Simulation summary

[PET-MAD-S 1.6 (machine-learned potential)] SrMgPd₂Zn in No. 119: K0 = 65 GPa
[PET-OMat-S+D3(BJ) (machine-learned potential)] C₅FeO₅ in No. 15, +2% biaxial strain in the (001) plane, other dimensions held: E_strain = 0.622 meV atom⁻¹, average of the two in-plane principal stresses (tension taken as positive) = 0.300 GPa
[DFT-PBEsol] Au₆Ge₅ in No. 12: D_calc = 12.20 g/cm^3, mean nearest-neighbour distance = 2.556 Å, lattice parameter a = 25.75 Å, b = 4.396 Å, lattice parameter c = 3.734 Å, lattice parameter β (conventional cell) = 95.47 degrees
[LAK] Ag₄TeSeS₆ in No. 1: median energy of optical transitions = 4.904 eV